HSE06 run on Mn6ZnSn (Pm) finished: calculated band-gap energy = 0.00 eV
HSE06 run on HfS (P6_3/mmc) finished: calculated band-gap energy = 0.00 eV
r2SCAN run on PtPd2Au (P4/mmm), +3% equibiaxial strain in (001), other strain components zero finished: calculated band-gap energy = 0.00 eV
r2SCAN run on ScPtCo2 (P4/mmm) finished: calculated band-gap energy = 0.00 eV
vdW-DF2 run on MgRuCuZn (Pmmm), +3.6% equibiaxial strain in (001), other strain components zero finished: calculated band-gap energy = 0.00 eV
rVV10 run on VTiMoS6 (P3m1) finished: calculated band-gap energy = 0.00 eV
HSE06 run on Ta2WMoN4 (P3m1) finished: calculated band-gap energy = 0.00 eV
HISS run on Ta2TiMoSi4 (Pmm2), +1% strain along [010], no Poisson relaxation finished: calculated band-gap energy = 0.00 eV
DD-RSH-CAM run on Mg2TaN3 (C2/c) finished: calculated band-gap energy = 3.05 eV
PBEsol run on Sr3Mg4La (P4/mmm) finished: calculated band-gap energy = 0.00 eV
LAK run on La2Ir4GeSi3 (P-4m2), -3.6% biaxial strain in the (001) plane, other dimensions held finished: calculated band-gap energy = 0.00 eV
GLLB-SC run on Tl6WO12 (R-3) finished: calculated band-gap energy = 1.08 eV
HSE06 run on NbW2S5Se (P3m1) finished: calculated band-gap energy = 0.00 eV
MS-PBEl run on Au4Ga3Bi3 (P3m1), -0.5% biaxial strain in the (0001) plane finished: calculated band-gap energy = 0.00 eV
HSE06 run on CsRbK2Pt2Te4 (C2), under biaxial strain of -0.5% in the (010) plane finished: calculated band-gap energy = 1.67 eV
HSE06 run on ScGe2SbTe5 (P3m1), at 3 GPa finished: calculated band-gap energy = 0.45 eV